- a-InZnO (In:Zn = 1:2), O atom (bonded to 1 In and 3 Zn; 2.71 Å from the defect) at interstitial H (charge -1; as H on metal; nearest metals Zn at 1.6 Å, In at 2.0 Å, Zn at 2.3 Å, Zn at 2.8 Å and In at 3.3 Å): LAK on r²SCAN geometries (remark: such values missed their lab check; a learned potential made the glass; usually not the lowest form at this charge) quadrupole coupling C_Q of ¹⁷O -4.51 MHz
- low-density non-crystalline InGaZnO₄ (mass density 5.53 g/cm³), O atom (bonded to 2 In and 1 Zn; to 1 In, 1 Ga and 1 Zn without the defect; 1.57 Å from the defect) at an O vacancy (charge +2; the missing O was bonded to 3 In and 1 Ga; nearest metals In at 1.7 Å, Ga at 2.5 Å, In at 2.5 Å, In at 2.6 Å and Zn at 3.0 Å): HSE06 on r²SCAN geometries (remark: such values missed their lab check; a learned potential made the glass; includes a lasting rearrangement of the glass) quadrupole coupling C_Q of ¹⁷O 5.29 MHz
- Ga₂O₃ with an amorphous structure, O atom (bonded to 3 Ga; 3.33 Å from the defect) at an O vacancy (charge +2; the missing O was bonded to 3 Ga; nearest metals Ga at 2.4 Å, Ga at 2.5 Å, Ga at 2.6 Å, Ga at 3.5 Å and Ga at 3.5 Å): LAK on r²SCAN geometries (remark: such values missed their lab check; a learned potential made the glass; includes a lasting rearrangement of the glass) quadrupole coupling C_Q of ¹⁷O 5.29 MHz
- amorphous mixed oxide of indium, gallium and zinc in the atomic proportions 1:3:2, O atom (bonded to 1 In, 1 Ga and 1 Zn; 3.80 Å from the defect) at an O vacancy holding one H (charge +1; as H on metal; the missing O was bonded to 2 Ga and 1 Zn; nearest metals Ga at 1.7 Å, Zn at 1.9 Å, Ga at 2.1 Å, Ga at 2.9 Å and In at 3.5 Å): HSE06 on r²SCAN geometries (remark: such values missed their lab check; a learned potential made the glass) quadrupole coupling C_Q of ¹⁷O 4.54 MHz
- a-InGaO (In:Ga = 1:1), O atom (bonded to 2 In and 2 Ga at 1.85 to 2.35 Å), defect-free, quenched sample 2: r²SCAN with semicore states (remark: such values missed their lab check; a learned potential made the glass) quadrupole coupling C_Q of ¹⁷O -2.04 MHz
- amorphous In-Ga-Zn oxide (In:Ga:Zn = 2:1:1), O atom (bonded to 2 In and 1 Ga at 1.87 to 2.20 Å), defect-free, quenched sample 2: r2SCAN (remark: such values missed their lab check; a learned potential made the glass) quadrupole coupling C_Q of ¹⁷O 4.44 MHz, field-gradient asymmetry η 0.66
- amorphous In-Ga-Zn oxide (In:Ga:Zn = 4:2:3), O atom (bonded to 2 Ga and 1 Zn; 1.88 Å from the defect) at interstitial H (charge -1; as a hydroxyl; nearest metals Zn at 2.7 Å, Ga at 2.7 Å, Zn at 2.7 Å, In at 2.8 Å and In at 3.0 Å): HSE06 on r²SCAN geometries (remark: such values missed their lab check; a learned potential made the glass; metals trap two of the electrons, and in HSE06 such forms are almost never as stable as charge +1; includes a lasting rearrangement of the glass) quadrupole coupling C_Q of ¹⁷O 4.50 MHz
- amorphous In-Ga-Zn oxide (In:Ga:Zn = 1:2:1), O atom (bonded to 1 Ga and 3 Zn; 2.85 Å from the defect) at an O vacancy (charge 0; the missing O was bonded to 1 In, 1 Ga and 1 Zn; nearest metals Ga at 1.6 Å, Zn at 1.8 Å, In at 2.0 Å, Zn at 3.4 Å and Ga at 3.5 Å): LAK on r²SCAN geometries (remark: such values missed their lab check; a learned potential made the glass) quadrupole coupling C_Q of ¹⁷O -1.07 MHz